Calculated properties

Q: What does r2SCAN give for intergranular diffusion of Ti along the Σ5 (001) twist grain boundary of fcc Al (remark: this method missed its lab check)?
A: The migration energy of the substitutional titanium–aluminum vacancy complex along [-130] is 1.42 eV, the Em(Ti_i) along [310], interstitial or interstitialcy is 1.01 eV and the Em(Ti_i) along [-130], interstitial or interstitialcy is 1.03 eV.